Computed values

rev-vdW-DF2 run on monoclinic NbPd5 in #12, platinum substituting for palladium (Pt_Pd) (site 2 of 3), 5% Pt substitution finished: density of states N(E) averaged over approximately E_F ± 0.4 eV = 0.803 states/eV per atom